DFT results

According to r²SCAN, Li2Pd2Ge (space group R-3m) has a density of 7.19 g/cm³ and an energy above competing phases of 21 meV/atom.
At the r2SCAN+rVV10 level, La5Se4Br (space group R-3m) shows a density of 6.42 g/cm³, an energy above competing phases of 23 meV/atom, a cohesive energy of 5.44 eV/atom and a states at Fermi level of 0.59 per eV per atom.
At the r²SCAN level, As2S5 (space group P21/c) shows a density of 2.59 g/cm³, an energy above competing phases of 44 meV/atom and a cohesive energy of 3.01 eV/atom.
According to r²SCAN, CaCu5-type YNi5 has a density of 7.99 g/cm³, an energy above competing phases of -29 meV/atom, a cohesive energy of 4.86 eV/atom and a states at Fermi level of 0.72 per eV per atom. Experiment gives it a density of 7.76 g/cm³ (CaCu5 type, X-ray density from lattice constants).
At the r2SCAN+rVV10 level, BaAu3Bi3 (space group P63/m) shows a density of 11.51 g/cm³, an energy above competing phases of 26 meV/atom, a cohesive energy of 3.43 eV/atom and a states at Fermi level of 0.23 per eV per atom.
At the r²SCAN level, Li6Si2O7 (space group P-421m) shows a density of 2.44 g/cm³, an energy above competing phases of 16 meV/atom and a cohesive energy of 5.19 eV/atom.
At the r²SCAN level, Sc3Ti2N4 (space group C2/m) shows a density of 4.45 g/cm³, an energy above competing phases of 40 meV/atom, a cohesive energy of 6.40 eV/atom and a states at Fermi level of 0.33 per eV per atom.
According to r²SCAN, Sc2CuSi2 (space group P4/mbm) has a density of 4.21 g/cm³, an energy above competing phases of 74 meV/atom, a cohesive energy of 4.94 eV/atom and a states at Fermi level of 0.51 per eV per atom.
At the r2SCAN+rVV10 level, KSrN4 (space group C2/m) shows a density of 3.09 g/cm³, an energy above competing phases of 25 meV/atom, a cohesive energy of 4.15 eV/atom and a states at Fermi level of 0.23 per eV per atom.
According to r²SCAN, Cs2BeO2 (space group P21/c) has a density of 4.58 g/cm³, an energy above competing phases of -24 meV/atom and a cohesive energy of 4.12 eV/atom.
According to r2SCAN+rVV10, Mg2Ni2Sn (space group Immm) has a density of 5.77 g/cm³, an energy above competing phases of 59 meV/atom, a cohesive energy of 3.56 eV/atom and a states at Fermi level of 0.42 per eV per atom.
At the r2SCAN+rVV10 level, Cu2MgSnS4 (space group I-42m) shows a density of 4.06 g/cm³, an energy above competing phases of 29 meV/atom and a cohesive energy of 3.96 eV/atom.